First-principles data

## orthorhombic TiNb2Mn [Immm, orthorhombic]
HSE06 hybrid DFT results
remark: without LO-TO splitting
highest Γ-point phonon frequency: 275 cm⁻¹

## monoclinic GeSi3 [P2/m, monoclinic], biaxially strained by -1.5% in the (010) plane
optB88-vdW results
E_strain: 5.861 meV atom⁻¹
mean biaxial stress (tension positive): -3.003 GPa

## tetragonal CaRu2GeAs [I4mm, tetragonal]
optB86b-vdW results
E_f: -0.6 eV atom⁻¹

## Ru2CuAl9 [P-3m1]
PET-OMat-S (machine-learned potential) results
shear modulus (VRH average): 55.90 GPa
Young's modulus E in the Hill approximation: 146.0 GPa
C11: 213.0 GPa
C12: 93.75 GPa
C13: 87.20 GPa
C33: 171.6 GPa

## Pb2Sn2SeTe3 [R-3m]
MS1 results
remark: doubtful: the gap is so narrow that the bands may be inverted
harmonic mean of the directional hole effective masses: 0.061 m₀

## Ga5P4Sb [Imm2]
BLYP results
E_f: -0.4 eV atom⁻¹

## monoclinic Ca2LaTaO6 [C2/m, monoclinic]
DFT (PBEsol) results
bulk modulus: 139 GPa

## monoclinic YScSeS [Pm, monoclinic]
DFT (PBEsol) results
bulk modulus: 95 GPa